According to r2SCAN+U, Mn2AsO6 (space group P321, no. 150) has a DOS(E_F) of 0.052 per eV per atom.
According to DFT-r2SCAN, Ni2RhSn4 (space group R-3m, no. 166) has an ω_p of 5.86 eV, a Fermi-surface rms average of v_F of 8.24 ×10⁵ m/s, a ρλ of 12.0 ×10⁻¹⁶ Ω m², a ħω_p,min of 4.08 eV, an ω_p,max of 6.58 eV and a ρ × λ (best axis) of 9.63 ×10⁻¹⁶ Ω m².
According to r2SCAN+rVV10, Zn2SnAs3 (space group Cc, no. 9) has an average volume per atom of 23.8 Å³/atom.
According to DFT-r2SCAN, LaCo4B (space group P6/mmm, no. 191) has a mean net atomic charge of La from Bader analysis of 1.36 e, a mean net atomic charge of Co from Bader analysis of -0.21 e and a mean net atomic charge of B from Bader analysis of -0.53 e.